[MS2] F2HY [No. 123]: ΔH_f = -2.8 eV/atom